HISS run on dibismuth triselenide (Bi2Se3) in P2_1/m, no. 11 finished: calculated lowest direct bandgap = 1.655 eV; vs expt.: Bi2Se3 (rhombohedral, R-3m): band gap = 0.3 eV (single crystal)
PBEsol run on NbTaMoC3 in P-3m1, no. 164 finished: lowest q = 0 optical phonon frequency ν_opt (minus sign if imaginary) = 78.55 cm⁻¹